{"compound": "Sr3Mn2O7", "space_group": "I4/mmm", "method": "PBE+U", "calculated gap between filled and empty bands at the mesh's k-points, which can be wider than the band gap (0 if under 0.1 eV) [eV]": 0.57}